Calculated properties

HgCdO2 (R-3m, #166), nickel incorporated on the cadmium sublattice, atomic chemical potentials pinned by the products of host decomposition by r2SCAN with HSE06 band edges → formation energy at the VBM for charge state +2 -0.92 eV, formation energy at the VBM for charge state +1 -0.48 eV, formation energy at the VBM for charge state 0 0.47 eV
Hf3ZrO8 (P1, #1), niobium incorporated on the hafnium sublattice, 1a (0, 0.5, 0.44), allowed μi giving the lowest defect ΔHf by r2SCAN with HSE06 band edges → formation energy at the VBM for charge state +1 -3.44 eV, formation energy at the VBM for charge state 0 0.52 eV, formation energy at the VBM for charge state -1 4.89 eV
Ag2MgSiS4 (I-4, #82), magnesium-site vacancy, at the defect's most favorable μ limit by r2SCAN with HSE06 band edges (remark: further charges may be stable) → formation energy at the VBM for charge state +3 2.07 eV, formation energy at the VBM for charge state +2 1.49 eV
SrNH (Pnma, #62), hydrogen-site vacancy, at the defect's most favorable μ limit by r2SCAN with HSE06 band edges → formation energy at the VBM for charge state +3 -2.00 eV, formation energy at the VBM for charge state +2 -0.99 eV, formation energy at the VBM for charge state +1 0.80 eV, formation energy at the VBM for charge state 0 1.23 eV, formation energy at the VBM for charge state -1 2.40 eV
Bi2Ge3O9 (P63/m), Al on Ge's site, in the growth that favours it most by r2SCAN with HSE06 band edges → formation energy at the VBM for charge state 0 1.81 eV, formation energy at the VBM for charge state -1 2.74 eV
PbFCl-type NdSF, oxygen incorporated on the fluorine sublattice, at the defect's most favorable μ limit by r2SCAN with HSE06 band edges → formation energy at the VBM for charge state 0 1.06 eV
ErPO4 (I41/amd), C on O's site, in the growth that favours it most by r2SCAN with HSE06 band edges (remark: further charges may be stable) → formation energy at the VBM for charge state +3 -0.27 eV
BaGe4O9 (P321, #150), native barium interstitial, at the defect's most favorable μ limit by r2SCAN with HSE06 band edges (remark: The perfect crystal gains by a distortion that a defect or a carrier set off in another calculation, so it is probably unstable at 0 K, and these numbers are for the undistorted form) → formation energy at the VBM for charge state +2 -3.77 eV
Mg6Se5S (C2/m, #12), native selenium interstitial, at the defect's most favorable μ limit by r2SCAN with HSE06 band edges (remark: further charges may be stable) → formation energy at the VBM for charge state 0 2.21 eV, formation energy at the VBM for charge state -2 8.66 eV
ilmenite-type MgGeO3 (R-3, #148), iron incorporated on the magnesium sublattice, at the defect's most favorable μ limit by r2SCAN with HSE06 band edges → formation energy at the VBM for charge state 0 0.47 eV
CuNbO3 (P21/c), Ho on Cu's site, in the growth that favours it most by r2SCAN with HSE06 band edges (remark: further charges may be stable) → formation energy at the VBM for charge state +2 -0.62 eV, formation energy at the VBM for charge state +1 1.16 eV
Sr2Zr3O8 (C2/m, #12), nickel incorporated on the zirconium sublattice, Wyckoff site 4h, x = 0, y = 0.26, z = 0.5, growth conditions giving the lowest defect formation energy by r2SCAN with HSE06 band edges (remark: further charges may be stable) → formation energy at the VBM for charge state +3 -0.78 eV, formation energy at the VBM for charge state +2 -0.31 eV, formation energy at the VBM for charge state +1 0.71 eV, formation energy at the VBM for charge state 0 1.59 eV